First-principles data

compound & case & method & remark & result \\
\hline
hydroxylated α-cristobalite SiO$_2$(101) (single silanols, 4.9 OH/nm²) & band of the O-H stretch of OH bonded to Si (one mode per cell) at the reacting site before the step Ta-O-H* + HfCl4 → Ta-O-HfCl3* + HCl (earlier: TaCl5 binds at O-H and loses Cl as HCl, then H2O replaces the grafted group's Cl with OH, releasing HCl (four times)), 1.6 nm² surface cell & PBEsol & not checked against measurements & I$_{IR}$ per cell (E ⊥ surface) 2.1 km/mol \\
m-hafnium dioxide & Sc-Zr pair (Sc$_{Hf}$–Zr$_{Hf}$), charge +1, spin 1, about C1 symmetry, nucleus: O with 1 Sc at 2.16 Å and 2 Hf at 2.16 to 2.23 Å, with the most spin & HSE06 & - & isotropic ¹⁷O HFCC -22.4 MHz; anisotropic part b of the ¹⁷O hyperfine interaction (A∥ = a$_{iso}$ + 2b) -60.9 MHz; ¹⁷O quadrupolar coupling constant C$_Q$ -14.5 MHz; EFG asymmetry parameter η 0.10; spin density integrated over the atom's Voronoi cell 0.821 electrons; integrated s spin density inside the atomic PAW sphere 0.012 electrons \\
amorphous ternary oxide containing indium and zinc in a mole ratio of 1 to 3 & O atom (bonded to 2 In and 2 Zn; 3.15 Å from the defect) (the lower in coupling of 2 such) at an O vacancy holding one H (charge -1; as H on metal; the missing O was bonded to 2 In and 1 Zn; nearest metals Zn at 1.9 Å, In at 2.1 Å, In at 2.2 Å, Zn at 2.6 Å and Zn at 2.9 Å) & LAK on r2SCAN geometries & such values missed their lab check; a learned potential made the glass; it may ionize in a larger cell; metals trap two of the electrons, and in HSE06 such forms are almost never as stable as charge +1 & C_Q (e²qQ/h) of ¹⁷O 1.79 MHz \\
lone Cr ad-atom directly on NiAl(110), with no layer in between & - & r2SCAN+rVV10 & this method missed its lab check on barriers & lowest hopping diffusion barrier 0.276 eV; hopping diffusion barrier E$_{hop}$ along the next-easiest direction after the easiest 0.407 eV \\
monoclinic zirconium oxide & Ge-Hf pair (Ge$_{Zr}$–Hf$_{Zr}$), charge +1, spin 1/2, about C1 symmetry, nucleus: O with 3 Zr at 2.06 to 2.15 Å, 2.62 Å from the atom with the most spin & r2SCAN on HSE06 geometries & - & ¹⁷O quadrupolar coupling constant C$_Q$ -0.96 MHz; spin density integrated over the atom's Voronoi cell 0.088 electrons \\
OH-terminated amorphous InGaZnO$_4$ (6.9 OH nm⁻²) & band of the O-H stretch of hydrogen-bonded OH bonded to two Zn (one mode per cell) at the reacting site before the step O-H* + O-WF5* → (O)2WF4* + HF (earlier: WF6 binds at O-H and loses F as HF), 1.2 nm² surface cell & rev-vdW-DF2 & not checked against measurements; one small patch, and a learned potential made the glass & I$_{IR}$ per cell (E ⊥ surface) 66 km/mol \\
Si(OEt)4 adsorbed on fluorinated bixbyite In2O3(111), with 3.4 bridging F per nm² & 0.56 intact molecules per nm² & HSE06-D3//r2SCAN+rVV10 & not checked against measurements; a bond of the surface opens & E$_{ad}$ (negative values indicate attraction to the surface) -2.17 eV \\
amorphous ternary oxide containing indium and zinc in a mole ratio of 1 to 5 & O atom (bonded to 2 In and 2 Zn; 2.93 Å from the defect) at an O vacancy (charge 0; the missing O was bonded to 1 In and 3 Zn; nearest metals Zn at 1.3 Å, Zn at 1.5 Å, Zn at 2.1 Å, In at 2.6 Å and In at 3.4 Å) & r²SCAN & such values missed their lab check; a learned potential made the glass; includes a lasting rearrangement of the glass & C_Q (e²qQ/h) of ¹⁷O 1.48 MHz; EFG asymmetry parameter η 0.20 \\
reaction Rh(acac)(cod)* → Rh(CH3C(O)CHC(CH2)O)(cod)* + H* on Rh(111) precovered with 11.4 Al per nm² & 1.57 nm² cell, acac: acetylacetonate, cod: 1,5-cyclooctadiene & RPBE//rev-vdW-DF2 & a bond is so stretched that an adsorbate may be little more than its pieces; the layer has a lower arrangement that the search missed; the surface itself rearranges; the search may have missed a lower arrangement of the layer & activation energy from the adsorbed reactant 1.47 eV \\
anatase TiO2 with 1 Bi for Ti and 1 F for O in 16 formula units & lowest arrangement found, stress-free, space group P1 & r2SCAN+rVV10 & not checked against measurements; functionals give different space groups & normalized projection of the VBM onto O atoms 0.65; normalized projection of the VBM onto Bi atoms 0.24; normalized projection of the VBM onto Ti atoms 0.10; Ti-projected weight of the conduction band edge 0.98 \\
solid Ga2(C8H5F3NO)2(OtBu)4 (C8H5F3NO has SMILES [O-]C(=Cc1ccccn1)C(F)(F)F) & hypothetical molecular crystal built by substitution into the Al analogue's structure, P21/c, 4 f.u. per primitive cell & rev-vdW-DF2 & this method missed its lab check on differences between like compounds; this functional's sublimation energies depend on the pseudopotentials & sublimation energy at 0 K without ZPE 166.6 kJ mol⁻¹; latent heat of sublimation at 298 K, estimated by subtracting 2RT from the static energy 161.6 kJ mol⁻¹; energy required to separate the crystal into isolated molecules frozen at their crystal geometry 174.9 kJ mol⁻¹; molecular relaxation energy (gas-phase minimum minus isolated molecule at its crystal geometry) -8.3 kJ mol⁻¹ \\
amorphous In-Ga oxide (In:Ga = 2:1) & O atom (bonded to 3 In and 1 Ga; 3.09 Å from the defect) at an O vacancy (charge +2; the missing O was bonded to 2 In and 1 Ga; nearest metals Ga at 2.6 Å, In at 2.6 Å, In at 2.8 Å, In at 3.2 Å and In at 3.4 Å) & LAK on r2SCAN geometries & such values missed their lab check; a learned potential made the glass; includes a lasting rearrangement of the glass & C_Q (e²qQ/h) of ¹⁷O 3.03 MHz \\